Q: What does LAK with a full core hole on r2SCAN geometries give for an O atom (of a hydroxyl; neighbours Zn at 2.01 Å (which has 4 O), Zn at 2.04 Å (4 O), Zn at 2.05 Å (4 O); H at 0.969 Å; 0.97 Å from the defect) at interstitial H (charge +1; as a hydroxyl; nearest metals Zn at 2.4 Å, Zn at 2.5 Å, Zn at 2.6 Å, Zn at 3.2 Å and Zn at 3.2 Å) in amorphous Ga-Zn oxide (Ga:Zn = 1:2) (1 eV broadening, energy scale calibrated to ZnO's measured peak) (remark: such values missed their lab check; a learned potential made the glass)?
A: The onset of the O K-edge absorption (where the cross-section reaches 0.25 Mb) is 533.30 eV, the centroid of the O K-edge absorption (over 528 to 548 eV) is 539.41 eV, the peak energy of the O K-edge absorption (1st of 2 peaks) is 535.8 eV and the peak energy of the O K-edge absorption (2nd of 2 peaks) is 542.3 eV.

Task: estimate the r2SCAN with a full core hole result for an O atom (of a hydroxyl; neighbours Zn at 1.99 Å (which has 4 O), In at 2.15 Å (6 O); H at 0.986 Å; 0.99 Å from the defect) at interstitial H (charge +1; as a hydroxyl; nearest metals Zn at 2.3 Å, Zn at 2.5 Å, In at 2.7 Å, Ga at 2.9 Å and Ga at 3.0 Å) in amorphous In-Ga-Zn oxide (In:Ga:Zn = 2:2:1) (1 eV broadening, energy scale calibrated to ZnO's measured peak) (remark: such values missed their lab check; a learned potential made the glass; includes a lasting rearrangement of the glass).
Answer: onset of the O K-edge absorption (where the cross-section reaches 0.25 Mb) 533.25 eV, centroid of the O K-edge absorption (over 528 to 548 eV) 539.38 eV, peak energy of the O K-edge absorption (1st of 2 peaks) 536.7 eV and peak energy of the O K-edge absorption (2nd of 2 peaks) 539.1 eV

Q: What does r2SCAN with half a core hole give for an O atom (neighbours Ga at 1.78 Å (which has 4 O), Zn at 1.88 Å (4 O), Zn at 1.97 Å (4 O)) in amorphous 2:1:3 indium-gallium-zinc oxide (pristine, quenched model 7, 1 eV broadening, energies calibrated against the measured ZnO peak) (remark: such values missed their lab check; a learned potential made the glass)?
A: The onset of the O K-edge absorption (where the cross-section reaches 0.25 Mb) is 532.13 eV, the centroid of the O K-edge absorption (over 528 to 548 eV) is 539.15 eV, the peak energy of the O K-edge absorption (1st of 2 peaks) is 534.9 eV and the peak energy of the O K-edge absorption (2nd of 2 peaks) is 538.5 eV.

Task: estimate the LAK with a full core hole on r2SCAN geometries result for an O atom (neighbours Ga at 1.83 Å (which has 4 O), Ga at 1.88 Å (4 O), Ga at 1.92 Å (5 O); 2.4 Å from the defect) at an O vacancy (charge 0; the missing O was bonded to 2 In and 2 Ga; nearest metals In at 1.9 Å, Ga at 2.2 Å, In at 2.3 Å, Ga at 2.4 Å and In at 2.9 Å) in amorphous 3:2:1 indium-gallium-zinc oxide (convolved with a 1 eV broadening function, energies calibrated on the observed peak of ZnO) (remark: such values missed their lab check; a learned potential made the glass).
Answer: onset of the O K-edge absorption (where the cross-section reaches 0.25 Mb) 532.87 eV, centroid of the O K-edge absorption (over 528 to 548 eV) 538.92 eV, peak energy of the O K-edge absorption (1st of 2 peaks) 536.9 eV and peak energy of the O K-edge absorption (2nd of 2 peaks) 541.7 eV

Q: What does LAK with a full core hole on r2SCAN geometries give for an O atom (neighbours Ga at 1.85 Å (which has 5 O), Zn at 1.90 Å (4 O), In at 2.21 Å (6 O)) in amorphous 2:1:1 indium-gallium-zinc oxide (pristine, quenched model 8, 1 eV broadening, energies calibrated against the measured ZnO peak) (remark: such values missed their lab check; a learned potential made the glass)?
A: The onset of the O K-edge absorption (where the cross-section reaches 0.25 Mb) is 531.93 eV, the centroid of the O K-edge absorption (over 528 to 548 eV) is 538.44 eV, the peak energy of the O K-edge absorption (1st of 3 peaks) is 535.5 eV, the peak energy of the O K-edge absorption (2nd of 3 peaks) is 538.8 eV and the peak energy of the O K-edge absorption (3rd of 3 peaks) is 544.5 eV.

Q: What does LAK with a full core hole on r2SCAN geometries give for an O atom (neighbours Ga at 1.81 Å (which has 4 O), Ga at 1.84 Å (5 O), Zn at 2.06 Å (4 O)) in amorphous Ga-Zn oxide (Ga:Zn = 2:1) (defect-free, quenched sample 8, 1 eV broadening, energy scale calibrated to ZnO's measured peak) (remark: such values missed their lab check; a learned potential made the glass)?
A: The onset of the O K-edge absorption (where the cross-section reaches 0.25 Mb) is 532.61 eV, the centroid of the O K-edge absorption (over 528 to 548 eV) is 538.70 eV, the peak energy of the O K-edge absorption (1st of 2 peaks) is 535.2 eV and the peak energy of the O K-edge absorption (2nd of 2 peaks) is 536.7 eV.

Q: What does r2SCAN with a full core hole give for an O atom (neighbours Ga at 1.88 Å (which has 5 O), Ga at 2.01 Å (6 O), In at 2.17 Å (6 O), In at 2.34 Å (6 O); 2.69 Å from the defect) at an O vacancy (charge +2; the missing O was bonded to 1 In and 2 Ga; nearest metals Ga at 2.1 Å, In at 2.1 Å, Ga at 2.2 Å, Ga at 2.6 Å and Ga at 3.4 Å) in amorphous ternary oxide containing indium and gallium in a mole ratio of 1 to 2 (convolved with a 1 eV broadening function, energies calibrated on the observed peak of ZnO) (remark: such values missed their lab check; a learned potential made the glass)?
A: The onset of the O K-edge absorption (where the cross-section reaches 0.25 Mb) is 532.23 eV, the centroid of the O K-edge absorption (over 528 to 548 eV) is 538.75 eV, the peak energy of the O K-edge absorption (1st of 3 peaks) is 534.7 eV, the peak energy of the O K-edge absorption (2nd of 3 peaks) is 538.9 eV and the peak energy of the O K-edge absorption (3rd of 3 peaks) is 541.6 eV.

Task: estimate the r2SCAN with a full core hole result for an O atom (neighbours Zn at 1.98 Å (which has 4 O), Zn at 2.04 Å (4 O), Zn at 2.06 Å (4 O), In at 2.17 Å (6 O)) in amorphous ternary oxide containing indium and zinc in a mole ratio of 1 to 2 (pristine, quenched model 7, 1 eV broadening, energies calibrated against the measured ZnO peak) (remark: such values missed their lab check; a learned potential made the glass).
Answer: onset of the O K-edge absorption (where the cross-section reaches 0.25 Mb) 531.90 eV, centroid of the O K-edge absorption (over 528 to 548 eV) 538.28 eV, peak energy of the O K-edge absorption (1st of 3 peaks) 533.4 eV, peak energy of the O K-edge absorption (2nd of 3 peaks) 537.2 eV and peak energy of the O K-edge absorption (3rd of 3 peaks) 544.2 eV

Task: estimate the r2SCAN with a full core hole result for an O atom (neighbours In at 2.08 Å (which has 4 O), In at 2.09 Å (5 O), In at 2.13 Å (3 O); 2.43 Å from the defect) at an O vacancy (charge 0; the missing O was bonded to 2 In and 1 Ga; nearest metals In at 1.5 Å, Ga at 1.7 Å, Zn at 2.5 Å, In at 2.7 Å and Ga at 3.0 Å) in low-density a-InGaZnO4 (ρ = 4.75 g/cm³) (convolved with a 1 eV broadening function, energies calibrated on the observed peak of ZnO) (remark: such values missed their lab check; a learned potential made the glass; includes a lasting rearrangement of the glass).
Answer: onset of the O K-edge absorption (where the cross-section reaches 0.25 Mb) 531.40 eV, centroid of the O K-edge absorption (over 528 to 548 eV) 538.19 eV, peak energy of the O K-edge absorption (1st of 3 peaks) 532.8 eV, peak energy of the O K-edge absorption (2nd of 3 peaks) 539.0 eV and peak energy of the O K-edge absorption (3rd of 3 peaks) 545.0 eV

Q: What does LAK with a full core hole on r2SCAN geometries give for an O atom (neighbours Ga at 1.81 Å (which has 4 O), Zn at 1.92 Å (4 O), Zn at 1.97 Å (4 O); 2.63 Å from the defect) at an O vacancy (charge +2; the missing O was bonded to 2 Ga and 2 Zn; nearest metals Ga at 2.0 Å, Zn at 2.4 Å, Ga at 2.8 Å, Zn at 2.9 Å and Zn at 3.3 Å) in amorphous 1:4:1 indium-gallium-zinc oxide (convolved with a 1 eV broadening function, energies calibrated on the observed peak of ZnO) (remark: such values missed their lab check; a learned potential made the glass)?
A: The onset of the O K-edge absorption (where the cross-section reaches 0.25 Mb) is 532.05 eV, the centroid of the O K-edge absorption (over 528 to 548 eV) is 538.81 eV, the peak energy of the O K-edge absorption (1st of 6 peaks) is 533.4 eV, the peak energy of the O K-edge absorption (2nd of 6 peaks) is 535.9 eV, the peak energy of the O K-edge absorption (3rd of 6 peaks) is 537.4 eV and the peak energy of the O K-edge absorption (4th of 6 peaks) is 538.8 eV.

Task: estimate the r2SCAN with half a core hole result for an O atom (neighbours Ga at 1.83 Å (which has 4 O), Ga at 1.85 Å (4 O), Ga at 2.01 Å (5 O)) in Ga2O3 in the amorphous phase (pristine, quenched model 8, 1 eV broadening, energies calibrated against the measured ZnO peak) (remark: such values missed their lab check; a learned potential made the glass).
Answer: onset of the O K-edge absorption (where the cross-section reaches 0.25 Mb) 533.19 eV, centroid of the O K-edge absorption (over 528 to 548 eV) 539.42 eV, peak energy of the O K-edge absorption (1st of 2 peaks) 535.1 eV and peak energy of the O K-edge absorption (2nd of 2 peaks) 538.9 eV

Q: What does r2SCAN with a full core hole give for an O atom (neighbours In at 2.02 Å (which has 5 O), In at 2.05 Å (5 O), Zn at 2.09 Å (5 O), Zn at 2.33 Å (5 O); 2.54 Å from the defect) at an O vacancy (charge +2; the missing O was bonded to 3 In and 1 Zn; nearest metals Zn at 1.8 Å, In at 2.5 Å, In at 2.7 Å, In at 2.7 Å and Zn at 3.0 Å) in amorphous ternary oxide containing indium and zinc in a mole ratio of 1 to 1 (convolved with a 1 eV broadening function, energies calibrated on the observed peak of ZnO) (remark: such values missed their lab check; a learned potential made the glass; includes a lasting rearrangement of the glass)?
A: The onset of the O K-edge absorption (where the cross-section reaches 0.25 Mb) is 531.35 eV, the centroid of the O K-edge absorption (over 528 to 548 eV) is 538.55 eV, the peak energy of the O K-edge absorption (1st of 4 peaks) is 533.0 eV, the peak energy of the O K-edge absorption (2nd of 4 peaks) is 536.5 eV, the peak energy of the O K-edge absorption (3rd of 4 peaks) is 540.6 eV and the peak energy of the O K-edge absorption (4th of 4 peaks) is 546.1 eV.